Simulation summary

crystal & space group & case & method & remark & result \\
\hline
Sc5IrZn4 & P4/mmm & (110) surface, 9.3 Å film & HSE06 & - & density of states within about 0.2 eV of the Fermi energy 0.659 states/eV per atom \\
Al8Si & I4/mmm & (101) surface, 7.2 Å film & PBEsol & doubtful & density of states within about 0.2 eV of the Fermi energy 0.477 states/eV per atom \\
YRu2CP & Cmcm & (100) surface, 7.5 Å film & PBEsol & - & density of states within about 0.2 eV of the Fermi energy 0.707 states/eV per atom \\
(1 0 0) RhCaSb$_{2}$ surface & P4/nmm & 8.6 Å thick & r2SCAN & doubtful & density of states within about 0.2 eV of the Fermi energy 0.279 states/eV per atom \\
(1 0 0) NiNb$_{2}$ surface & I4/mcm & 12.3 Å thick & OFR2 & - & density of states within about 0.2 eV of the Fermi energy 1.183 states/eV per atom \\
Mg3La3AuIn2 & P-62m & - & PBEsol & - & density of states within about 0.2 eV of the Fermi energy 0.921 states/eV per atom; G$_{H}$ 22.86 GPa; isotropic Young's modulus in the Voigt–Reuss–Hill (VRH) scheme 59.81 GPa; elastic stiffness c11 70.94 GPa; elastic stiffness c12 31.47 GPa; elastic stiffness c13 48.53 GPa \\
InAgSr & P-62m & - & HISS & - & density of states within about 0.2 eV of the Fermi energy 0.498 states/eV per atom \\
MgAuSb & F-43m & (110) surface, 11.4 Å film & PBEsol & - & density of states within about 0.2 eV of the Fermi energy 0.232 states/eV per atom \\
(1 1 0) Rh$_{5}$Mg$_{4}$Ge surface & P4/mmm & 4.3 Å thick & PBEsol & - & density of states within about 0.2 eV of the Fermi energy 1.360 states/eV per atom \\
TaTiMg & P4/nmm & - & HSEsol & - & density of states within about 0.2 eV of the Fermi energy 0.597 states/eV per atom \\
SnMn$_{3}$ & - & (10-10)-oriented slab, approximately 9 Å thick, with Pt on the outermost Sn sites & PBEsol & doubtful & density of states within about 0.2 eV of the Fermi energy 1.152 states/eV per atom; spin polarization ratio near the Fermi energy 7.02 %; maximum local spin moment 3.051 μ_B \\
(1 0 0) Zr$_{5}$HfN$_{5}$ surface & C2/m & 9.6 Å thick & PBEsol & doubtful & density of states within about 0.2 eV of the Fermi energy 0.560 states/eV per atom \\